ordered Ta0.5Nb0.5Ru3 in P4/mmm, no. 123 / WC (remark: doubtful: it includes the strain energy of another functional's geometry) / energy relative to the composition-weighted average of NbRu3 and TaRu3 in their Pm-3m forms: -0.517 meV/atom